- amorphous SiO2 with 4.1 OH per nm², band of the Si-O stretch of OH bonded to Si (mixed with the motion of the slab's own bonds; one mode per cell) at the reacting site after the step O-H* + SiPh(OMe)3 → O-SiPh(OMe)2* + MeOH, 1.5 nm² cell: rev-vdW-DF2 (remark: one small patch, and a learned potential made the glass; the product may have lower forms) mean length of the stretching bonds 1.619 Å
- slab of Si(001) with an otherwise unterminated 2×1 surface, band of the Si-H stretch of SiH bonded to Ge and two Si (one mode per cell) at the reacting site before the step H* + Cl* → HCl(g) (at the two atoms of one dimer (Si-H and Ge-Cl)), cell area 2.4 nm²: DFT (PBEsol) mean length of the stretching bonds 1.503 Å